silicon (110) passivated with hydrogen except at the sites involved, reaction Ga(CH3)2* + H* → GaCH3* + CH4(g) (elimination from an adsorbed fragment; the group's CH3 leaves with the other site's H) at two bonded surface atoms (Ge-Ga(CH3)2 and Ge-H), 1.25 nm² cell by HSE06-D3(BJ)//r2SCAN+rVV10 with a CCSD(T) cluster correction (remark: not checked against measurements) → reaction energy (to the separated products) 0.87 eV, reaction energy (to the adsorbed products, before desorption) 0.70 eV, desorption energy of the gaseous product 0.17 eV
Ir(hfac)(CO)2 + HCl → IrH(hfac)Cl(CO)2 (gas phase, oxidative addition), hfac: hexafluoroacetylacetonate by transition-state theory with Eckart tunneling on ωB97M-V//ωB97X-D3(BJ) (remark: this method missed its lab check on rates; may be far slower at low pressure) → log10 of the rate constant in cm³ molecule⁻¹ s⁻¹ (100 °C, high-pressure limit) -24.7, log10 of the rate constant in cm³ molecule⁻¹ s⁻¹ (200 °C, high-pressure limit) -22.2, log10 of the rate constant in cm³ molecule⁻¹ s⁻¹ (300 °C, high-pressure limit) -20.6, log10 of the rate constant in cm³ molecule⁻¹ s⁻¹ (400 °C, high-pressure limit) -19.4
GaN(10-10) (clean surface), Al atom (in CH3Al; bonded to C, and to 2 N and Ga of the surface) of reacted AlMe3 (split into CH3Al (on Ga and N) and 2 × CH3 (on Ga)), coverage 1.01 per nm² by r2SCAN on r2SCAN+rVV10 geometries (remark: other products may be lower) → Bader charge of Al (ground state) 2.30 e, Bader charge of Al (with the core hole, counting its charge) 2.35 e, adsorbate's gain of Bader electrons with the core hole (which overstates the charge transfer) 0.51
near-interface Si dangling bond (three Si–C back bonds) in model 3 of polar-face 4H-SiC/SiO2 after O addition, 0.7 Å into the 4H-SiC from interface 1, the Si face, (0001), of 4H-SiC against SiO2 by r2SCAN (remark: one site in one model; the site was built around H, so may be tight; a lower structure may be missing; not checked against measurements) → passivation reaction energy (negative if exothermic) exchanging atoms with O2 molecules (Fermi level at mid-gap of 4H-SiC) -3.13 eV, passivation reaction energy (negative if exothermic) from H2O, releasing H2 (Fermi level at mid-gap of 4H-SiC) -0.64 eV
amorphous 2:1:3 indium-gallium-zinc oxide, O atom (bonded to 2 In and 2 Zn; to 1 In and 3 Zn without the defect; 2.80 Å from the defect) at interstitial H (charge -1; as H on metal; nearest metals Zn at 1.7 Å, Zn at 1.7 Å, Zn at 2.6 Å, Zn at 2.7 Å and Zn at 3.0 Å) by r2SCAN (remark: such values missed their lab check; a learned potential made the glass; usually not the lowest form at this charge; includes a lasting rearrangement of the glass) → quadrupole coupling C_Q of ¹⁷O 1.48 MHz, field-gradient asymmetry η 0.68
monoclinic ZrO2 (space group P2_1/c), Se replacing O, charge -1, spin 1/2, on the O site with 3 Zr at a mean 2.09 Å, about C1 symmetry, nucleus: O with 4 Zr at 2.15 to 2.27 Å, 2.27 Å from the atom with the most spin by HSE06 → principal ¹⁷O hyperfine value (smallest in size) -2.16 MHz, principal ¹⁷O hyperfine value (middle in size) 3.12 MHz, principal ¹⁷O hyperfine value (largest in size) 4.60 MHz, core-polarization part of the isotropic ¹⁷O hyperfine coupling 0.45 MHz
SiC (space group F-43m), O on C's site at the intrinsic stacking fault on (111), charge 0 by r2SCAN (VASP) (remark: the charge may not stay on the guest) → Bader charge of O (on the site nearest the fault plane) -1.7 e, shortest O-Si distance (on the site nearest the fault plane) 1.861 Å, displacement of O off its site (on the site nearest the fault plane) 0.28 Å, Bader charge of O (far from the fault) -1.7 e, shortest O-Si distance (far from the fault) 1.882 Å, displacement of O off its site (far from the fault) 0.27 Å
the reaction AlCl3* → AlCl2* + Cl* on Al-terminated γ-TiAl(110) precovered with 3.7 CH3CH(CH3)O per nm², 1.37 nm² cell by harmonic transition-state theory on optB88-vdW//rev-vdW-DF2 (remark: the same calculation in rev-vdW-DF2 missed its lab check on clean surfaces' barriers; the layer rearranges into a higher form than its reference, and a lower one may exist; the search may have missed a lower arrangement of the layer; any barrier to entering the layer is left out; no saddle, as the path falls straight to the products; may be too fast, as any rise to the separated fragments isn't counted) → log10 of the reaction probability per collision from the gas (300 °C, if the layer doesn't block it) 0.0
cubic In2O3, N replacing O, charge -1, no free-carrier scattering, 1e20 defects/cm³ by PBEsol (partly with r2SCAN force constants) + T-matrix and Boltzmann transport (remark: the same calculation in r2SCAN missed its lab check on dopants that give free carriers; the defect's scattering is probably a little low) → mean phonon-defect scattering rate from the force-constant change alone (0.5 THz) 0.0036 ns⁻¹, mean phonon-defect scattering rate from the force-constant change alone (1 THz) 0.057 ns⁻¹, mean phonon-defect scattering rate from the force-constant change alone (1.5 THz) 0.30 ns⁻¹, mean phonon-defect scattering rate from the force-constant change alone (2 THz) 1.1 ns⁻¹, mean phonon-defect scattering rate from the force-constant change alone (3 THz) 6.3 ns⁻¹, mean phonon-defect scattering rate from the force-constant change alone (4 THz) 11 ns⁻¹
Pd substituting for one Rh atom at a depth of 1.8 Å in Rh(100) by RPBE on rescaled rev-vdW-DF2 geometries (remark: the same calculation in rev-vdW-DF2 missed its lab check on pure metals) → substitution energy (Pd taken from solid Pd, Rh returned to solid Rh) 0.37 eV, segregation energy (from the like site 3.7 Å deep, negative if this site is favored) 0.09 eV
the reaction H2* → 2 H* on Al-terminated RuAl(100) precovered with 3.7 N(CH3)2 per nm², 1.07 nm² cell by r2SCAN+rVV10//rev-vdW-DF2 (remark: the same calculation in rev-vdW-DF2 missed its lab check on clean surfaces' barriers; the layer has a lower arrangement that the search missed; counts from the reactant's rearranged layer) → reverse activation barrier from the separately adsorbed products 1.54 eV, energy of the transition state relative to the gas-phase reactant 0.83 eV, energy of the transition state less that on the clean surface, both relative to the gas 0.03 eV
ordered Hf0.5Zr0.5O2 (space group Pc), pair made of Mg replacing Hf and La replacing Hf, polar orthorhombic phase, Hf and Zr in alternate (001) planes, charge 0, spin 1/2, about C1 symmetry, nucleus: O with 2 Zr at 2.09 to 2.10 Å, 1 O at 2.15 Å and 1 Hf at 2.58 Å, with the most spin by r2SCAN on HSE06 geometries (remark: a lower, rearranged state exists; in a test radical the isotropic part was over 25% off the all-electron value) → isotropic ¹⁷O hyperfine coupling a -78.5 MHz, axial ¹⁷O hyperfine coupling b (A∥ = a + 2b) -90.7 MHz